Computed values

La2Pt3HfGe4 in C222, Sb substituting for Ge (site 1 of 3), 1 in 12 by hybrid DFT (HSE06) (remark: doubtful: it includes the strain energy of another functional's geometry) => substitution energy 0.53 eV
ordered Ga0.5Al0.5O in R-3m, F substitutional on O, 1 in every 14 substituted by r2SCAN+D4 => substitution energy 0.12 eV
6R-tantalum disulfide in R3m, Te substitutional on Ta (site 2 of 2), 1 in every 8 substituted by hybrid DFT (HSE06) (remark: doubtful: it includes the strain energy of another functional's geometry) => substitution energy 5.28 eV
Y4PtSe2S in P2/m, La substituting for Y (next to 2 Pt, 1 S and 3 Se), 1 in 16 by hybrid DFT (HSE06) => substitution energy -0.11 eV
MnCoGa2 in I4/mmm, Sn substitutional on Ga, 1 in every 16 substituted by PET-OMat-S (machine-learned potential) => substitution energy 1.15 eV
Sn2GeSi9 in P1, Al substitutional on Sn (next to 2 Ge and 2 Si), 1 in every 4 substituted by SG4 (remark: doubtful: it includes the strain energy of another functional's geometry) => substitution energy 0.12 eV
ordered Sn0.4Ge0.6 in C2, Bi substitutional on Sn (next to 2 Ge and 2 Sn), 1 in every 12 substituted by SOGGA (remark: doubtful: it includes the strain energy of another functional's geometry) => substitution energy 0.78 eV
Ag6Zn6Sn in C2/m, Cd substitutional on Ag (site 3 of 3), 1 in every 12 substituted by DFT-PBEsol => substitution energy 0.06 eV
Si4C in Imm2, Ga substitutional on Si (site 2 of 5), 1 in every 40 substituted by DFT (LDA) (remark: doubtful: it includes the strain energy of another functional's geometry) => substitution energy 0.59 eV
In4Ga2AsSb5 in P3m1, Hg substituting for In (site 2 of 4), 1 in 12 by PBEsol+D3(BJ) (remark: doubtful: it includes the strain energy of another functional's geometry) => substitution energy 0.52 eV
hexagonal delafossite ScCuO2, Ta substitutional on Sc, 1 in every 8 substituted by hybrid DFT (HSE06) (remark: doubtful: it includes the strain energy of another functional's geometry) => substitution energy 4.45 eV
BaSr2S3 in Immm, Sc substitutional on Sr, 1 in every 10 substituted by DFT (r2SCAN) => substitution energy 1.82 eV
ZnSiO3 in R3m, In substituting for Zn, 1 in 7 by DFT-PBEsol (remark: doubtful) => substitution energy 1.03 eV
GeSi4C2 in Cm, Sn substitutional on Si (site 5 of 8), 1 in every 24 substituted by AM05 (remark: doubtful: it includes the strain energy of another functional's geometry) => substitution energy 1.65 eV
NaNb3O8 in Pmmn, Ta substituting for Nb (4-fold site), 1 in 12 by hybrid DFT (HSE06) (remark: doubtful: two programs disagree under PBEsol) => substitution energy -0.58 eV
niobium diselenide (NbSe2) in P6_3/mmc, Sb substitutional on Se (site 2 of 2), 1 in every 32 substituted by rev-vdW-DF2 (remark: doubtful: it includes the strain energy of another functional's geometry) => substitution energy 1.90 eV
JBW zeolite silica, N substitutional on O (site 2 of 4), 1 in every 24 substituted by DFT (r2SCAN) => substitution energy 5.32 eV
Zn3Mo2O9 in P2_1/m, Ag substitutional on Mo (site 2 of 2), 1 in every 4 substituted by hybrid DFT (HSE06) (remark: doubtful: it includes the strain energy of another functional's geometry) => substitution energy 15.53 eV
Hf5S2Se6Te2 in P3m1, P substituting for Te (site 1 of 2), 1 in 6 by HSE06+D3(BJ) (remark: doubtful: it includes the strain energy of another functional's geometry) => substitution energy 1.26 eV
high-pressure clinoenstatite (magnesium metasilicate) in C2/c, Cr substitutional on Si, 1 in every 8 substituted by DFT-PBEsol => substitution energy 3.64 eV
Nb2TiVO8 in Imm2, S substitutional on O (site 1 of 4), 1 in every 24 substituted by hybrid DFT (HSE06) (remark: doubtful: it includes the strain energy of another functional's geometry) => substitution energy 3.97 eV
arsenic telluride (As2Te3) in P-1, Bi substitutional on Te (6-fold site), 1 in every 21 substituted by MACE-MPA-0+D3(BJ) (machine-learned potential) => substitution energy 0.47 eV
M-yttrium niobate, Gd substitutional on Nb, 1 in every 4 substituted by hybrid DFT (HSE06) (remark: doubtful: it includes the strain energy of another functional's geometry) => substitution energy 4.30 eV
PtNi2Al3 in Pmmm, Si substitutional on Al (next to 6 Al, 6 Ni and 2 Pt), 1 in every 12 substituted by DFT (r2SCAN) => substitution energy 0.76 eV